Task: estimate the r2SCAN+rVV10, averaged at 300 K result for CdIn2Se4 (P-42m).
Answer: average effective mass of holes 0.93 m_0

Task: estimate the a calculation of effective masses (r2SCAN on HSE06's structure, without spin-orbit coupling) result for Ba3AsN (#194).
Answer: average effective mass of holes 0.39 m_0, electron density-of-states effective mass 0.80 m_0, electron effective mass in the lightest direction 0.34 m_0, electron effective mass in the heaviest direction 1.28 m_0, vertical energy gap from the conduction band edge to the next band up 0.00 eV and hole DOS mass 0.39 m_0

Task: estimate the r2SCAN, averaged at 300 K result for CaAl2SiO6 (#14).
Answer: average effective mass of holes 6.79 m_0

Task: estimate the a calculation of effective masses (r2SCAN on HSE06+D3's structure, without spin-orbit coupling) result for CuSe2Br (#14).
Answer: average effective mass of holes 1.58 m_0, electron density-of-states effective mass 3.53 m_0, electron effective mass in the lightest direction 1.35 m_0, electron effective mass in the heaviest direction 5.19 m_0, vertical energy gap from the conduction band edge to the next band up 0.77 eV and hole DOS mass 2.74 m_0

Task: estimate the a calculation of effective masses (r2SCAN on HSE06's structure, without spin-orbit coupling) result for zinc metagermanate (#167).
Answer: average effective mass of holes 2.48 m_0, electron density-of-states effective mass 0.25 m_0, electron effective mass in the lightest direction 0.25 m_0, electron effective mass in the heaviest direction 0.25 m_0, vertical energy gap from the conduction band edge to the next band up 3.59 eV and hole DOS mass 4.40 m_0

Task: estimate the r2SCAN+D4, averaged at 300 K result for WMo2Se6 (#187).
Answer: average effective mass of holes 0.98 m_0

Q: What does r2SCAN, averaged at 300 K give for LiSiON (#156)?
A: The average effective mass of holes is 4.02 m_0.

Task: estimate the r2SCAN, averaged at 300 K result for Li2SrSiS4 (#121).
Answer: average effective mass of holes 0.90 m_0

Q: What does a calculation of effective masses (r2SCAN on HSE06+D3's structure, without spin-orbit coupling) give for SrCdSbBr (P-3m1)?
A: The average effective mass of holes is 0.65 m_0, the electron density-of-states effective mass is 0.39 m_0, the electron effective mass in the lightest direction is 0.10 m_0, the vertical energy gap from the conduction band edge to the next band up is 1.21 eV, the hole DOS mass is 1.66 m_0 and the minimum eigenvalue of the hole effective-mass tensor is 0.44 m_0.

Task: estimate the r2SCAN, averaged at 300 K result for Tl2Sn2S3 (#15).
Answer: average effective mass of holes 0.88 m_0

Q: What does r2SCAN+rVV10, averaged at 300 K give for CdSb2O4 (#12)?
A: The average effective mass of holes is 1.21 m_0.

Task: estimate the r2SCAN+D4, averaged at 300 K result for CuI (P-3m1).
Answer: average effective mass of holes 2.30 m_0
In the lab, CuI (F-43m) shows a hole mass of 1.4 m_e (from emission band temperature shift, exciton-electron collision emission).

Task: estimate the a calculation of effective masses (r2SCAN on HSE06+D3's structure, without spin-orbit coupling) result for ordered Ta0.5Nb0.5O2Br (#8).
Answer: average effective mass of holes 2.08 m_0, electron density-of-states effective mass 1.22 m_0, electron effective mass in the lightest direction 0.37 m_0, electron effective mass in the heaviest direction 42.82 m_0, vertical energy gap from the conduction band edge to the next band up 0.41 eV and hole DOS mass 4.85 m_0

Q: What does r2SCAN+rVV10, averaged at 300 K give for PtRhSeBr5 (#2)?
A: The average effective mass of holes is 2.48 m_0.

Q: What does r2SCAN+U+rVV10, averaged at 300 K give for TlMnCrCl6 (#216)?
A: The average effective mass of holes is 1.90 m_0.

Q: What does r2SCAN+rVV10, averaged at 300 K give for ZrSnO4 (Pmn21)?
A: The average effective mass of holes is 1.80 m_0.

Task: estimate the r2SCAN+D4, averaged at 300 K result for AgHgAlSe3 (#20).
Answer: average effective mass of holes 2.01 m_0

Q: What does a calculation of effective masses (r2SCAN on HSE06+D3's structure, without spin-orbit coupling) give for cesium oxide (#164)?
A: The average effective mass of holes is 1.54 m_0, the electron density-of-states effective mass is 0.39 m_0, the electron effective mass in the lightest direction is 0.38 m_0, the electron effective mass in the heaviest direction is 0.43 m_0, the vertical energy gap from the conduction band edge to the next band up is 1.92 eV and the hole DOS mass is 4.97 m_0.

Q: What does r2SCAN, averaged at 300 K give for KNaCdO2 (#15)?
A: The average effective mass of holes is 2.26 m_0.

Task: estimate the r2SCAN+rVV10, averaged at 300 K result for LaMgAsI2 (#10).
Answer: average effective mass of holes 0.92 m_0

Q: What does r2SCAN+D4, averaged at 300 K give for W2MoSe6 (#189)?
A: The average effective mass of holes is 1.20 m_0.

Task: estimate the r2SCAN, averaged at 300 K result for SrCoO2 (#69).
Answer: average effective mass of holes 3.81 m_0

Q: What does r2SCAN+rVV10, averaged at 300 K give for CaGa2P2 (#194)?
A: The average effective mass of holes is 0.19 m_0.

Q: What does r2SCAN, averaged at 300 K give for In2Ga4O9 (P-3c1)?
A: The average effective mass of holes is 4.12 m_0.